FePdSi2Zr (I-4m2, no. 119), (100)-oriented surface, 3.9 Å slab | DFT-PBE (remark: doubtful) | average nearest-neighbor distance: 2.337 Å | film thickness (nucleus to nucleus): 2.702 Å | shortest interatomic contact: 2.249 Å
MnP-type GeNi, (100)-oriented surface, 10.8 Å slab | DFT-PBE | average nearest-neighbor distance: 2.373 Å | film thickness (nucleus to nucleus): 10.04 Å | shortest interatomic contact: 2.335 Å
MnS2 (Fd-3m, no. 227), (001)-oriented surface, 9.3 Å slab | DFT-PBEsol | average nearest-neighbor distance: 2.247 Å | film thickness (nucleus to nucleus): 6.941 Å | shortest interatomic contact: 2.178 Å
O5Ta2 (Cmmm, no. 65), (010)-oriented surface, 19.5 Å slab | DFT-PBEsol | average nearest-neighbor distance: 1.929 Å | film thickness (nucleus to nucleus): 17.50 Å | shortest interatomic contact: 1.876 Å
rhombohedral In2O3, (0001)-oriented surface, 9.7 Å slab | DFT-PBEsol | average nearest-neighbor distance: 2.078 Å | film thickness (nucleus to nucleus): 7.357 Å | shortest interatomic contact: 1.989 Å
rock-salt IK, (001)-oriented surface, 17.5 Å slab | DFT-PBEsol | average nearest-neighbor distance: 3.480 Å | film thickness (nucleus to nucleus): 14.08 Å | shortest interatomic contact: 3.456 Å
PW (I4_1md, no. 109), (110)-oriented surface, 4.5 Å slab | DFT-PBEsol | average nearest-neighbor distance: 2.418 Å | film thickness (nucleus to nucleus): 3.673 Å | shortest interatomic contact: 2.375 Å
ordered CuTe0.5Se0.5 (P-6m2, no. 187), (11-20)-oriented surface, 4.1 Å slab | DFT-PBE | average nearest-neighbor distance: 2.493 Å | film thickness (nucleus to nucleus): 2.781 Å | shortest interatomic contact: 2.451 Å
Ga-I, (001)-oriented surface, 9.3 Å slab | DFT-PBE | average nearest-neighbor distance: 2.559 Å | film thickness (nucleus to nucleus): 6.853 Å | shortest interatomic contact: 2.547 Å
Co6Ir (R-3, no. 148), (10-11)-oriented surface, 12.5 Å slab | DFT-PBEsol | average nearest-neighbor distance: 2.404 Å | film thickness (nucleus to nucleus): 11.60 Å | shortest interatomic contact: 2.339 Å
ordered In0.5Ga0.5N (R3m, no. 160), (11-20)-oriented surface, 6.7 Å slab | DFT-PBEsol | average nearest-neighbor distance: 1.943 Å | film thickness (nucleus to nucleus): 5.408 Å | shortest interatomic contact: 1.858 Å
In3AsSb2 (Imm2), (010) surface, 13.5 Å film | DFT-r2SCAN | average nearest-neighbor distance: 2.711 Å | film thickness (nucleus to nucleus): 11.90 Å | shortest interatomic contact: 2.624 Å
ordered HgS0.5Se0.5 (P3m1, no. 156), (11-20)-oriented surface, 4.3 Å slab | DFT-PBEsol | average nearest-neighbor distance: 2.473 Å | film thickness (nucleus to nucleus): 2.715 Å | shortest interatomic contact: 2.433 Å
monoclinic HfO2 (P2_1/c, no. 14), (010)-oriented surface, 5.2 Å slab | DFT-PBE | average nearest-neighbor distance: 1.977 Å | film thickness (nucleus to nucleus): 4.138 Å | shortest interatomic contact: 1.930 Å
CoMo2S4 (C2/m, no. 12), (001)-oriented surface, 5.4 Å slab | DFT-PBE | average nearest-neighbor distance: 2.234 Å | film thickness (nucleus to nucleus): 4.569 Å | shortest interatomic contact: 2.227 Å
AsIn3NP (P3m1, no. 156), (11-20)-oriented surface, 4.0 Å slab | DFT-PBE | average nearest-neighbor distance: 2.317 Å | film thickness (nucleus to nucleus): 3.147 Å | shortest interatomic contact: 2.082 Å